Simulation summary

Ru (10-13) GB containing a vacancy at its loose site
functional: r²SCAN
average segregation energy per defect: -0.201 eV
grain boundary energy: 2.67 J/m2
excess volume: 0.691 Å
specific GB resistivity γ: 0.6818 fΩ m²

Ru (10-14) grain boundary (structure 2) with interstitial C at site 2 and substitutional C at the loose site
functional: PET-MAD (a learned potential)
average segregation energy per defect: -0.219 eV
grain boundary energy: 1.34 J/m2
excess volume: 0.898 Å

Σ9(221) grain boundary in Cu with C in hole 1 and C in hole 2 and C in hole 3 and C for its roomy atom
functional: PET-MAD (a learned potential)
average segregation energy per defect: -0.955 eV
grain boundary energy: -2.32 J/m2
excess volume: 1.35 Å

S-doped Σ13(320) Cu grain boundary (interstitial site 1 + tight substitutional site, 2-fold cell)
functional: PET-MAD (a learned potential)
average segregation energy per defect: -0.508 eV
excess volume: 0.890 Å